Simulation summary

When a neutral S vacancy defect in SrLaAsS [R3m] is calculated with r2SCAN+rVV10, the M_tot(with vacancy) − M_tot(pristine) is 1.01 μ_B.
We ran HSE06 hybrid DFT on Na2Sr3(O2)4 [C2/m] and found that its computed Eg is 4.6 eV.
We ran the study of a defect (r2SCAN, against HSE06's band edges, with one trapped carrier's self-interaction removed) on Sb on Te's site in K2CuNbOTe3 [P21/c] and found that its impurity formation energy for a Fermi level at the center of the band gap is 1.30 eV.
When PrRuGe2 [Cmcm] is calculated with r2SCAN meta-GGA (remark: 4f moments left out), the total magnetic moment per atom is 0.0 μB/atom.
We ran r2SCAN meta-GGA on Zr2Si2AsTe [P4/nmm] and found that its total magnetic moment per atom is 0.0 μB/atom.
We ran derived from HSE06, and from the study of doping limits (r2SCAN+rVV10, against HSE06's band edges) on AgAl5S8 [F-43m] and found that its width of the Fermi-level window between the doping limits is 0.52 eV.
We ran r2SCAN meta-GGA on Sc8Mg4Hf4As15Te [P4mm] and found that its E_f is -1.2 eV per atom.
When Ta6In3C4 [R3m] is calculated with r2SCAN meta-GGA, the E_f is -0.5 eV per atom.
We ran r2SCAN meta-GGA on Nb14CoAl6C7 [P63/m] and found that its mass per unit volume is 6.56 g/cc, its E_compound − E_competing phases is 65 meV/atom, its cohesion energy is 6.60 eV per atom and its electronic DOS g(EF) is 0.39 per eV per atom.
We ran r2SCAN meta-GGA on K3Sr5Ge4Ta4O24 [P-43m] and found that its modulus of rigidity is 113 GPa and its modulus of elasticity in tension is 284 GPa.
When Zr6HgAl6C9Sb2 [R-3m] is calculated with r2SCAN+rVV10, the total magnetic moment per atom is 0.0 μB/atom.
We ran r2SCAN meta-GGA on Cu3Ge [Cmcm] and found that its E_f is 0.0 eV per atom.
When Bi3O4F [I23] is calculated with GGA-PBEsol, the modulus of rigidity is 29 GPa and the modulus of elasticity in tension is 71 GPa.
When a (201) slab of Y2Mn3Al9 [Cmcm] is calculated with r2SCAN meta-GGA, the surface formation energy is 1.6 J m-2.
When BaRu21 [P-62m] is calculated with r2SCAN meta-GGA, the total magnetic moment per atom is 0.0 μB/atom.
When a (110) slab of dimolybdenum carbide [Pnnm] is calculated with r2SCAN meta-GGA, the E_vac − EF is 3.8 eV. Experiment gives Mo2C (phase not stated) a work function of 4.74 eV.